We ran r²SCAN on Pd15VMg4 [P4/mmm, #123] and found that its enthalpy of formation is -0.4 eV/atom. We ran r²SCAN on PtRhGe [F-43m, #216] and found that its modulus of rigidity is 68.5 GPa, its Young's modulus is 185 GPa, its ν is 0.35, its crystal density is 12.9 g/cm3, its hydrostatic bulk modulus is 206 GPa and its universal anisotropy is 0.56. We ran r²SCAN on the 119Sn Mössbauer effect in SnCoHfLi [F-43m, #216] and found that its isomer shift (IS) at the Sn site relative to CaSnO3 or SnO2 is 1.30 mm/s and its ΔEQ(Sn) is 0.00 mm/s. When Mn2CaSr3O5S2 [I-4m2, #119] is calculated with r²SCAN, the splitting between the top valence band and the next same-spin band is 0.00 eV.